Compound, Symmetry, Case, Functional, Remark, Result, experiment
Zn2FeSi, Fm-3m, 12 GPa, DFT-LDA, -, density of states within about 0.2 eV of the Fermi level 0.798 states/eV per atom; spin polarisation near the Fermi level -11.81 %; largest spin moment on one atom 0.334 μB, -
Sn2VSe6, -, two-dimensional structure, DFT (PBE), -, density of states within about 0.2 eV of the Fermi level 0.490 states/eV per atom; spin polarisation near the Fermi level 52.95 %; largest spin moment on one atom 1.087 μB, -
Li7TaAs4, C2/c, -, r2SCAN meta-GGA, -, mean electron effective mass 0.71 m_e, -
L10 FeNi, P4/mmm, -, LDA (VWN), -, density of states within about 0.2 eV of the Fermi level 0.685 states/eV per atom; mean Fermi velocity 4.305 10⁵ m/s; spin polarisation near the Fermi level -39.53 %; largest spin moment on one atom 2.593 μB, "Fe0.5Ni0.5 (alloy, Fm-3m): ordered moment 2.54 μB (single crystal, for Fe, 300 K, disordered, neutron scattering)"
cadmium(II) iodide (CdI2), -, "two-dimensional structure, in-plane strain: +4%, biaxial", DFT (PBE), -, electron affinity 4.07 eV, -
B2 cobalt aluminide, -, -, BLYP, -, calculated band gap 0.00 eV, "band gap 0 eV (metallic, no gap)"
CdCu3O4, Pm, -, DFT (PBEsol), doubtful, formation energy -0.58 eV/atom, -
Zr2WTiSi4, Pm, -1.6% uniaxial strain along [100], r2SCAN meta-GGA, -, "density of states within about 0.2 eV of the Fermi level 0.487 states/eV per atom; energy relative to the unstrained cell 3.798 meV/atom; uniaxial stress, positive in tension -4.643 GPa", -